First-principles data

Q: What does r²SCAN+rVV10 give for TlInPbBr2I2 (Cm, no. 8) (remark: doubtful)?
A: The harmonic average of the effective mass of holes over crystal directions is 0.925 mₑ.